* cubic HeAlF3 (Pm-3m): G0W0 with the Bethe-Salpeter equation (from r²SCAN) (remark: estimated for the indirect exciton, with the direct one at 13.60 eV) calculated optical gap by G0W0 and the Bethe-Salpeter equation 12.72 eV
* trigonal SrBPO5 (P3121): G0W0 with the Bethe-Salpeter equation (from r²SCAN) calculated optical gap by G0W0 and the Bethe-Salpeter equation 8.27 eV, energy of the lowest direct exciton by G0W0 and the Bethe-Salpeter equation 8.27 eV, calculated binding energy of the exciton that the optical gap counts 0.70 eV